Computed values

## Sr3Al3Ge2 in Cmcm
r²SCAN results
volume per atom: 27.3 A^3/atom

## CsGaHfCl$_{6}$ in #163
r²SCAN+rVV10 results
ab-plane effective electron mass: 12 m_e
conduction-band effective mass along c: 26 m_e

## In$_{2}$SiF$_{8}$ in #12
r²SCAN + spin-orbit coupling results
spin splitting of the valence band: 0.00 meV
valence-band spin-splitting coefficient α: 0.00 eV Å
CB spin splitting: 0.00 meV
conduction-band spin-splitting constant α: 0.00 eV Å

## ZrVTe$_{4}$ in #10
r²SCAN+rVV10 results
saturation magnetisation μ_0M_s: 0.10 T
spin polarisation at the Fermi level: 45 %

## BaAgInTe$_{3}$ in #11
r²SCAN+rVV10 shifted to the HSE06 gap results
calculated absorption onset relative to the band gap: 0.25 eV
threshold energy for direct absorption of 10 per micrometer: 2.24 eV
direct optical absorption coefficient α at λ = 589 nm: 5.7 per μm
ideal PCE at 0.5 μm absorber thickness (direct transitions only): 25.5 %

## Ni$_{3}$Au$_{2}$Ga$_{8}$ in #65
r²SCAN results
maximum ρλ over the transport axes: 13.7 ×10⁻¹⁶ Ω m²

## Mn$_{3}$Cr$_{3}$V$_{2}$O$_{16}$ in #1
r²SCAN+U results
average net Bader charge per Mn atom: 1.98 e
average net Bader charge per Cr atom: 1.95 e
average net Bader charge per V atom: 2.37 e
average net Bader charge per O atom: -1.03 e

## SrZn5Ga7 in Imm2
r²SCAN results
ΔH$_{f}$: -0.08 eV/atom

## Zr$_{2}$CoCu in #38
r²SCAN results
average net Bader charge per Zr atom: 1.38 e
average net Bader charge per Co atom: -1.43 e
average net Bader charge per Cu atom: -1.33 e

## Ag$_{5}$SeF$_{2}$ in #8
r²SCAN results
imaginary part of the dielectric constant due to interband transitions at 3 eV: 5.6
imaginary part of the dielectric constant due to interband transitions at 5 eV: 4.4

## CsRbTiO$_{3}$ in #15
r²SCAN results
occupation n_2p per O atom: 5.1
centre of gravity of the occupied O 2p states with respect to the top of the valence band: -1.52 eV

## NiF2 in Pbcn
r²SCAN+U results
nearest-neighbour bond length d(Ni–F): 2.00 Å